| Compound | Space group | Theory | Result |
|---|---|---|---|
| ZrSn2O6 | P42/mnm | r2SCAN | formation energy per atom -2.45 eV atom⁻¹ |
| Ca4ZnO5 | R-3m | HSE06 | computed band gap E_g 4.90 eV |